First-principles data

r2SCAN+rVV10 predicts that a Ga atom (in C2H6Ga; bonded to 2 C, and to Si of the surface) of reacted GaMe3 (split into C2H6Ga (on Si) and CH3 (on Si)) on clean silicon (111) surface with its 2×2 adatom–rest-atom reconstruction (0.65 nm⁻² coverage) (remark: the real surface's full reconstruction is left out; other products may be lower) has a Ga–C bond length of 1.96 Å, a Ga–Si bond length to the surface of 2.41 Å and a z − z(top heavy atom of the adsorbate-free surface) of 1.3 Å.